DFT results

## alpha-Ga2O3 (space group No. 167), Mg atom occupying a Ga lattice site (Mg_Ga), defect charge -1, concentration 1e20 cm⁻³, carrier-phonon scattering not included
HSE06 (partly with r²SCAN force constants) + T-matrix and Boltzmann transport results
remark: the same calculation in r2SCAN missed its lab check on dopants that give free carriers; the defect's scattering is probably a little low
average defect scattering rate of 1.5 THz phonons from the force-constant difference alone: 0.054 ns⁻¹
average defect scattering rate of 2 THz phonons from the force-constant difference alone: 0.23 ns⁻¹
average defect scattering rate of 3 THz phonons from the force-constant difference alone: 1.9 ns⁻¹
average defect scattering rate of 4 THz phonons from the force-constant difference alone: 10 ns⁻¹
average defect scattering rate of 6 THz phonons from the force-constant difference alone: 11 ns⁻¹
average defect scattering rate of 8 THz phonons from the force-constant difference alone: 35 ns⁻¹